Calculated properties

[GGA-PBEsol] orthorhombic Ca₂TiO₄ (calcium titanium oxide) (space group Pbca) (remark: the same calculation in r2SCAN+rVV10 missed its lab check): static k value (at 0 K) = 64
[r²SCAN+rVV10 with PBEsol's Born charges and ε∞] tetragonal Sr₂HfO₄ (strontium hafnium oxide) (space group P4₂/ncm): static k value (at 0 K) = 20
[GGA-PBEsol] YAlO3 (space group Pnma): static k value (at 0 K) = 17
[r²SCAN+rVV10 with PBEsol's Born charges and ε∞] NdInO3 (space group Pnma): static k value (at 0 K) = 21
[GGA-PBEsol] orthorhombic perovskite SmScO₃: static k value (at 0 K) = 25
[GGA-PBEsol] orthorhombic LaYbO₃ (space group Pnma): static k value (at 0 K) = 33
[r²SCAN+rVV10 with PBEsol's Born charges and ε∞] DyAlO₃ perovskite: static k value (at 0 K) = 16